DFT results

| compound | symmetry | functional | atomic volume [Å³/atom] |
|---|---|---|---|
| B2PAs | P-4m2 | rMS-RPBEl | 12.8 |